First-principles data

* AuSiF6 (P-1, no. 2): r²SCAN+rVV10 average volume per atom 12 Å³/atom
* CrSnIrO6 (P4_2nm, no. 102): r²SCAN+U average volume per atom 11 Å³/atom
* HfTi3N4 (Cmmm): r²SCAN average volume per atom 10 Å³/atom
* MgMnCr4Se8 (F-43m, no. 216): r²SCAN average volume per atom 22 Å³/atom